Calculated properties

CsLiSiAs2 (#67) was studied in r2SCAN+rVV10, where its electron DOS mass m_de equals 0.55 m_0, its effective density of states for electrons at room temperature equals 1e+19 per cm³, its energy separation to the next conduction band equals 0.75 eV, its hole effective mass m_p* equals 0.82 m_0, its m*_DOS,h equals 1.2 m_0 and its effective density of states at the valence band edge at room temperature equals 3.1e+19 per cm³.
CsGaO2 (#61) was studied in r²SCAN, where its electron DOS mass m_de equals 0.35 m_0, its effective density of states for electrons at room temperature equals 5.2e+18 per cm³, its energy separation to the next conduction band equals 0.64 eV, its hole effective mass m_p* equals 8.2 m_0, its m*_DOS,h equals 11 m_0 and its effective density of states at the valence band edge at room temperature equals 9.3e+20 per cm³.
Within r2SCAN+rVV10, Cs2HgTiS4 (#70) is found to have an electron DOS mass m_de of 7.3 m_0, an effective density of states for electrons at room temperature of 4.9e+20 per cm³, an energy separation to the next conduction band of 0.00 eV, a hole effective mass m_p* of 2.0 m_0, a m*_DOS,h of 5.7 m_0 and an effective density of states at the valence band edge at room temperature of 3.4e+20 per cm³.
Within r2SCAN+rVV10, BaSrSeS (R3m) is found to have an electron DOS mass m_de of 1.0 m_0, an effective density of states for electrons at room temperature of 2.7e+19 per cm³, an energy separation to the next conduction band of 2.72 eV, a hole effective mass m_p* of 0.96 m_0, a m*_DOS,h of 1.8 m_0 and an effective density of states at the valence band edge at room temperature of 5.8e+19 per cm³.
Within r²SCAN, ZnS (zinc(II) sulfide) (#156) is found to have an electron DOS mass m_de of 0.20 m_0, an effective density of states for electrons at room temperature of 2.3e+18 per cm³, an energy separation to the next conduction band of 0.03 eV, a hole effective mass m_p* of 1.4 m_0, a m*_DOS,h of 1.8 m_0 and an effective density of states at the valence band edge at room temperature of 6.1e+19 per cm³. As measured, ZnS (phase not stated) has a hole mass of 0.59 m_e.
Ca6As2PI3 (#12) was studied in r2SCAN+rVV10, where its electron DOS mass m_de equals 1.1 m_0, its effective density of states for electrons at room temperature equals 3e+19 per cm³, its energy separation to the next conduction band equals 0.49 eV, its hole effective mass m_p* equals 1.8 m_0, its m*_DOS,h equals 2.6 m_0 and its effective density of states at the valence band edge at room temperature equals 1.1e+20 per cm³.
Within r2SCAN+rVV10, C8H21NO3Se (#2) is found to have an electron DOS mass m_de of 10 m_0, an effective density of states for electrons at room temperature of 8.3e+20 per cm³, an energy separation to the next conduction band of 0.15 eV, a m*_DOS,h of 20 m_0, an effective density of states at the valence band edge at room temperature of 2.2e+21 per cm³ and an energy offset between the first and second valence bands of 0.00 eV.
Within r2SCAN+rVV10, ordered Rb2Te0.5Se0.5 (#123) is found to have an electron DOS mass m_de of 0.33 m_0, an effective density of states for electrons at room temperature of 4.7e+18 per cm³, an energy separation to the next conduction band of 0.87 eV, a hole effective mass m_p* of 7.4 m_0, a m*_DOS,h of 11 m_0 and an effective density of states at the valence band edge at room temperature of 9e+20 per cm³.
ilmenite TiSnO3 was studied in r2SCAN+rVV10, where its electron DOS mass m_de equals 9.0 m_0, its effective density of states for electrons at room temperature equals 6.8e+20 per cm³, its energy separation to the next conduction band equals 0.07 eV, its hole effective mass m_p* equals 0.46 m_0, its m*_DOS,h equals 0.46 m_0 and its effective density of states at the valence band edge at room temperature equals 7.7e+18 per cm³.
Within r²SCAN, Na3GaP2 (#72) is found to have an electron DOS mass m_de of 0.91 m_0, an effective density of states for electrons at room temperature of 2.2e+19 per cm³, an energy separation to the next conduction band of 1.26 eV, a hole effective mass m_p* of 1.2 m_0, a m*_DOS,h of 2.6 m_0 and an effective density of states at the valence band edge at room temperature of 1.1e+20 per cm³.
C15H9BrMnN3O3 (#2) was studied in r2SCAN+rVV10, where its electron DOS mass m_de equals 5.2 m_0, its effective density of states for electrons at room temperature equals 2.9e+20 per cm³, its energy separation to the next conduction band equals 0.05 eV, its hole effective mass m_p* equals 9.2 m_0, its m*_DOS,h equals 5.8 m_0 and its effective density of states at the valence band edge at room temperature equals 3.5e+20 per cm³.
Within r2SCAN+U, Cu2FeAsO6 (#1) is found to have an electron DOS mass m_de of 14 m_0, an effective density of states for electrons at room temperature of 1.4e+21 per cm³, an energy of the next same-spin conduction band above the lowest conduction band of 0.16 eV, a hole effective mass m_p* of 5.7 m_0, a m*_DOS,h of 6.5 m_0 and an effective density of states at the valence band edge at room temperature of 4.2e+20 per cm³.
TbYCu2O4 (P-3m1) was studied in r²SCAN, where its electron DOS mass m_de equals 1.8 m_0, its effective density of states for electrons at room temperature equals 6.1e+19 per cm³, its energy separation to the next conduction band equals 0.50 eV, its hole effective mass m_p* equals 3.5 m_0, its m*_DOS,h equals 13 m_0 and its effective density of states at the valence band edge at room temperature equals 1.2e+21 per cm³.
Ca5Al2Si3O14 (#15) was studied in r²SCAN, where its electron DOS mass m_de equals 0.56 m_0, its effective density of states for electrons at room temperature equals 1e+19 per cm³, its energy separation to the next conduction band equals 0.04 eV, its hole effective mass m_p* equals 3.0 m_0, its m*_DOS,h equals 6.6 m_0 and its effective density of states at the valence band edge at room temperature equals 4.2e+20 per cm³.
Within r²SCAN, Sr2MgZrS5 (#36) is found to have an electron DOS mass m_de of 1.3 m_0, an effective density of states for electrons at room temperature of 3.7e+19 per cm³, an energy separation to the next conduction band of 0.09 eV, a hole effective mass m_p* of 0.94 m_0, a m*_DOS,h of 1.1 m_0 and an effective density of states at the valence band edge at room temperature of 2.7e+19 per cm³.
BaCu2SnS4 (copper barium tin sulfide) (#152) was studied in r²SCAN, where its electron DOS mass m_de equals 0.17 m_0, its effective density of states for electrons at room temperature equals 1.8e+18 per cm³, its energy separation to the next conduction band equals 0.74 eV, its hole effective mass m_p* equals 1.2 m_0, its m*_DOS,h equals 1.4 m_0 and its effective density of states at the valence band edge at room temperature equals 4.3e+19 per cm³.
Within r²SCAN, Sc3AsO7 (#20) is found to have an electron DOS mass m_de of 1.8 m_0, an effective density of states for electrons at room temperature of 5.9e+19 per cm³, an energy separation to the next conduction band of 0.44 eV, a hole effective mass m_p* of 1.5 m_0, a m*_DOS,h of 1.6 m_0 and an effective density of states at the valence band edge at room temperature of 5e+19 per cm³.
RbNdBeF6 (#11) was studied in r²SCAN, where its electron DOS mass m_de equals 0.78 m_0, its effective density of states for electrons at room temperature equals 1.7e+19 per cm³, its energy separation to the next conduction band equals 0.24 eV, its hole effective mass m_p* equals 14 m_0, its m*_DOS,h equals 9.7 m_0 and its effective density of states at the valence band edge at room temperature equals 7.6e+20 per cm³.
Within r2SCAN+rVV10, Ba3NbP3O (#62) is found to have an electron DOS mass m_de of 2.5 m_0, an effective density of states for electrons at room temperature of 9.6e+19 per cm³, an energy separation to the next conduction band of 0.00 eV, a hole effective mass m_p* of 1.0 m_0, a m*_DOS,h of 1.5 m_0 and an effective density of states at the valence band edge at room temperature of 4.5e+19 per cm³.
Cs2Ni2PdS4 (Fmmm) was studied in r2SCAN+rVV10, where its electron DOS mass m_de equals 4.5 m_0, its effective density of states for electrons at room temperature equals 2.4e+20 per cm³, its energy separation to the next conduction band equals 0.15 eV, its hole effective mass m_p* equals 4.7 m_0, its m*_DOS,h equals 7.4 m_0 and its effective density of states at the valence band edge at room temperature equals 5e+20 per cm³.
Sr2GaSbS5 (Cmc21) was studied in r²SCAN, where its electron DOS mass m_de equals 0.54 m_0, its effective density of states for electrons at room temperature equals 9.9e+18 per cm³, its energy separation to the next conduction band equals 0.24 eV, its hole effective mass m_p* equals 0.88 m_0, its m*_DOS,h equals 2.0 m_0 and its effective density of states at the valence band edge at room temperature equals 7.1e+19 per cm³.
Within r2SCAN+rVV10, C6H12N2O7Te (#2) is found to have an electron DOS mass m_de of 2.9 m_0, an effective density of states for electrons at room temperature of 1.2e+20 per cm³, an energy separation to the next conduction band of 0.69 eV, a hole effective mass m_p* of 4.5 m_0, a m*_DOS,h of 4.6 m_0 and an effective density of states at the valence band edge at room temperature of 2.5e+20 per cm³.
Na4OBr2 (#139) was studied in r²SCAN, where its electron DOS mass m_de equals 0.34 m_0, its effective density of states for electrons at room temperature equals 5e+18 per cm³, its energy separation to the next conduction band equals 2.34 eV, its hole effective mass m_p* equals 5.8 m_0, its m*_DOS,h equals 12 m_0 and its effective density of states at the valence band edge at room temperature equals 9.9e+20 per cm³.
SrMgP2O7 (strontium magnesium diphosphate) (#14) was studied in r²SCAN, where its electron DOS mass m_de equals 0.49 m_0, its effective density of states for electrons at room temperature equals 8.7e+18 per cm³, its energy separation to the next conduction band equals 0.90 eV, its hole effective mass m_p* equals 9.1 m_0, its m*_DOS,h equals 12 m_0 and its effective density of states at the valence band edge at room temperature equals 9.9e+20 per cm³.